Simulation summary

[r2SCAN] Sc5HfIr6 [Immm] (remark: elastically unstable): crystal density = 12.8 g/cm³
[r2SCAN] RhYSb₂ [P4/nmm, no. 129]: crystal density = 7.85 g/cm³